Simulation summary

Calculations on La2Si3 (space group Imm2) with LDA yield a cell volume per atom of 24.0 Å³ per atom.

With rev-vdW-DF2, we obtain for LaScNi2Sn2 (space group P-3m1) (1 GPa) an electronic density of states near the Fermi level (within about 0.2 eV) of 0.491 states/eV per atom.

Calculations on Nb2VCN2 (space group Cm) with LDA yield an electronic density of states near the Fermi level (within about 0.2 eV) of 0.508 states/eV per atom.

Calculations on Tl2TeS4 (space group I4/m) with PBEsol (remark: doubtful) yield a static ε_r of 23.6.

With HISS, we obtain for CrFeF6 (space group R-3) (remark: not the ground state; doubtful) an average electron effective mass of 3.61 m0.

Calculations on ZrMoN (space group P4/nmm) (4 GPa) with r2SCAN yield a cell volume per atom of 13.3 Å³ per atom.

Calculations on Ba2BiSbO6 (space group R-3) with SevenNet-0 (machine-learned potential) yield a lowest q = 0 optical phonon frequency ν_opt (minus sign if imaginary) of 36.08 cm⁻¹.

Calculations on HfScB4 (space group P6/mmm) ((1,1) superlattice) with PBEsol+SOC yield a ΔE_f of -1.00 eV/atom.